Computed values

PbBi2TiO6 (space group R3, No. 146); PBE; calculated largest eigenvalue gap in the neighborhood of the Fermi level 2.106 eV; calculated occupied-unoccupied gap 2.106 eV
CsRbSnIBr5 (space group Imm2, No. 44); PBEsol; enthalpy of formation -1.35 eV/atom
TiS3 (space group P21/m, No. 11), neutral Ti vacancy, 32-atom cell; PBE+D3(BJ); calculated occupied-unoccupied gap 0.000 eV
η-AuSn4 (space group Ccce, No. 68); PBE; density of electronic states g(E) within roughly 0.2 eV on either side of the Fermi level 0.427 states/eV per atom
In3AlP3Sb (space group Pmm2); r²SCAN; cell volume per atom 26.3 A^3/atom
Nb2AsP (space group Imm2), neutral Cu interstitial, 36-atom cell; PBE (remark: doubtful: the average over energy may be far from the value at the Fermi level itself, and can even change the other way); density of electronic states g(E) within roughly 0.4 eV on either side of the Fermi level 0.285 states/eV per atom
TaSn2S5Se, free-standing 2D crystal; PBEsol; density of electronic states g(E) within roughly 0.4 eV on either side of the Fermi level 0.201 states/eV per atom
rock-salt LiCl (space group Fm-3m), (001) surface, 7.6 Å film; PBE (remark: doubtful: it includes the strain energy of another functional's geometry); surface energy per unit area 0.11 J/m²